Simulation summary

reaction cyclo[CH(SiI)CHCHCHCH]* → cyclo[CH(Si)CHCHCHCH]* + I* on Si-terminated ZrSi2(021) (axes c < a < b) | rev-vdW-DF2 (remark: not checked against measurements) | energy of reaction with all species adsorbed separately -0.92 eV
free-standing 8-cation-layer (11-20) slab of hexagonal P-3m1 La2O3, Miller indices referred to a 3.9 × 3.9 × 6.1 Å cell, 2 H2O adsorbed per 41 Å² surface cell on each side | r²SCAN+rVV10 (remark: not checked against measurements) | mean cation q_Bader (cation layer 1 from the surface, two-face average) 2.17 e | mean cation q_Bader (cation layer 2 from the surface, two-face average) 2.10 e | mean cation q_Bader (cation layer 3 from the surface, two-face average) 2.08 e | mean cation q_Bader (cation layer 4 from the surface, two-face average) 2.08 e
gaseous HfH, name: hafnium monohydride | binary-encounter-Bethe (BEB) theory on G0W0 levels//ωB97X-D3(BJ) (remark: not checked against measurements) | maximum total EI cross section 7.89 Å² | electron energy at the peak of the ionisation cross section 44 eV
gaseous BCl2(OSiMe3), name: dichloro(trimethylsiloxy)borane | binary-encounter-Bethe (BEB) theory on G0W0 levels//ωB97X-D3(BJ) (remark: not checked against measurements) | total electron impact ionisation cross-section at 100 eV 21.5 Å² | total electron impact ionisation cross-section at 200 eV 16.9 Å² | total electron impact ionisation cross-section at 500 eV 9.79 Å² | total electron impact ionisation cross-section at 1000 eV 5.90 Å²
bare NiSi(010), in the setting Pnma, whose b is the shortest axis, C atom (bonded to H, 2 C and Ru; one of 5 alike) of intact adsorbed RuCp2, coverage 0.89 per nm² | RPBE ΔSCF on r²SCAN+rVV10 geometries (remark: not checked against measurements; the thin slab distorts; the surface is metastable, as it has a lower form; partly dissociated, with a bond stretched by over 18%) | C 1s core-level shift relative to C bonded to H, 2 C and Ru in gas-phase RuCp2 (adsorbate-free surface's work function added) -0.60 eV
amorphous HfO2 with a surface OH concentration of 6.7 per nm², reaction O-H* + MoO2Cl2 → O-MoO2Cl* + HCl (first ligand exchange), surface supercell of 1.19 nm² | rev-vdW-DF2//r²SCAN+rVV10 (remark: r2SCAN+rVV10 missed its lab check on barriers; one patch of a glass that a learned potential made; other bonds change too; the path ends above the lowest product, and the step's own rise may be far lower; the saddle may be that of another motion) | Ea,overall incl. desorption (largest energy increase from any state to a later one) 1.08 eV
amorphous Ga-Zn oxide (Ga:Zn = 2:1), Ga atom (bonded to 4 O; 2.53 Å from the defect) at an O vacancy (charge +2; the missing O was bonded to 3 Ga; nearest metals Ga at 2.5 Å, Ga at 3.3 Å, Zn at 3.3 Å, Zn at 3.4 Å and Ga at 3.5 Å) | r2SCAN meta-GGA (remark: not checked against measurements; a learned potential made the glass; includes a lasting rearrangement of the glass; without the cell's charged background, about 0.2 eV higher per unit of positive charge; with the core hole its sign may differ) | ΔEB(Ga 1s, initial state) with respect to the pristine-film Ga average 0.30 eV | initial-state chemical shift of the Ga 1s XPS binding energy from the same atom's defect-free value 0.31 eV
Pt(111)/w-Al0.67Sc0.33N(0001)/Pt(111) capacitor in short circuit, 8 cation planes thick, ordered alloy with zigzag chains of the rarer cation, fcc Pt strained to fit the film, abrupt single-domain model, with Hf in place of all the outermost cations at its top interface, polarized toward the top interface, at the interface that the polarization points away from | r²SCAN+rVV10 (remark: not checked against measurements) | 2D density of Al(film)···Pt(electrode) close contacts 21.7 per nm² | shortest distance from a film aluminum atom to an electrode platinum atom 3.00 angstrom | ⟨d⟩ of Al(film)–Pt(electrode) contacts 3.04 angstrom